| Compound | Space group | Case | Functional | Remark | Result |
|---|---|---|---|---|---|
| monoclinic Mg5SeS4 | C2/m, monoclinic | substitutional Br on the S site | a hydrogen-like model (on r2SCAN's band mass) | a hydrogen-like estimate | HSE06 depth of the defect's deepest level from the nearer band edge 0.02 eV; ionisation energy of the Br donor (E_CBM − ED) from HSE06 0.02 eV |
| HgCd2F6 | P-3m1 | interstitial H | a hydrogen-like model (on r2SCAN+rVV10's band mass) | a hydrogen-like estimate | HSE06 depth of the defect's deepest level from the nearer band edge 0.08 eV; EC − ED of interstitial hydrogen (HSE06) 0.08 eV |
| monoclinic Cd4Ta2O9 | Cc, monoclinic | substitutional F on the O site | a hydrogen-like model (on r2SCAN's band mass) | a hydrogen-like estimate | HSE06 depth of the defect's deepest level from the nearer band edge 0.01 eV; ionisation energy of the F donor (E_CBM − ED) from HSE06 0.01 eV |
| triclinic HgVO3 | P-1, triclinic | H interstitial | the study of a defect in HSE06 (with r2SCAN+rVV10's lattice and size correction) | - | HSE06 depth of the defect's deepest level from the nearer band edge 1.39 eV; EC − ED of interstitial hydrogen (HSE06) 1.39 eV; HSE06 formation energy of H_i⁺ at the VBM (H2 gas reference) -1.40 eV |
| orthorhombic Cd3SiO4F2 | Cmc21, orthorhombic | substitutional Br on the O site | a hydrogen-like model (on r2SCAN's band mass) | a hydrogen-like estimate | HSE06 depth of the defect's deepest level from the nearer band edge 0.04 eV; ionisation energy of the Br donor (E_CBM − ED) from HSE06 0.04 eV |
| tetragonal Ga2SbAs | I-42d, tetragonal | substitutional Ge on the Ga site | a hydrogen-like model (on r2SCAN's band mass) | a hydrogen-like estimate | HSE06 depth of the defect's deepest level from the nearer band edge 0.00 eV; ionisation energy of the Ge donor (E_CBM − ED) from HSE06 0.00 eV |
| SnGeSi2 | I-42d | P on Si's site | a hydrogen-like model (on r2SCAN's band mass) | a hydrogen-like estimate | HSE06 depth of the defect's deepest level from the nearer band edge 0.02 eV; ionisation energy of the P donor (E_CBM − ED) from HSE06 0.02 eV |
| Al2S3 | I41/amd | Hf on Al's site | the study of a defect in HSE06 (with r2SCAN's lattice and size correction) | - | HSE06 depth of the defect's deepest level from the nearer band edge 0.42 eV; ionisation energy of the Hf donor (E_CBM − ED) from HSE06 0.42 eV |
| hexagonal W3MoS8 | P-6m2, hexagonal | substitutional F on the S site | the study of a defect in HSE06 (with r2SCAN+rVV10's lattice and size correction) | - | HSE06 depth of the defect's deepest level from the nearer band edge 0.36 eV; ionisation energy of the F donor (E_CBM − ED) from HSE06 0.85 eV |
| tetragonal CdZnGe2As4 | I-4, tetragonal | substitutional S on the As site | a hydrogen-like model (on r2SCAN's band mass) | a hydrogen-like estimate | HSE06 depth of the defect's deepest level from the nearer band edge 0.00 eV; ionisation energy of the S donor (E_CBM − ED) from HSE06 0.00 eV |
| Na2Cr2O7 | P-1 | F on O's site | the study of a defect in HSE06 (with r2SCAN's lattice and size correction) | - | HSE06 depth of the defect's deepest level from the nearer band edge 1.57 eV; dopant donor level below the CBM (HSE06) 2.61 eV |
| inverse perovskite Sr3GeO | Pnma, orthorhombic | substitutional La on the Sr site | a hydrogen-like model (on r2SCAN+rVV10's band mass) | a hydrogen-like estimate | HSE06 depth of the defect's deepest level from the nearer band edge 0.00 eV; ionisation energy of the La donor (E_CBM − ED) from HSE06 0.00 eV |
| tetragonal Cd3BeS4 | I-42m, tetragonal | substitutional La on the Cd site | a hydrogen-like model (on r2SCAN's band mass) | a hydrogen-like estimate | HSE06 depth of the defect's deepest level from the nearer band edge 0.04 eV; ionisation energy of the La donor (E_CBM − ED) from HSE06 0.04 eV |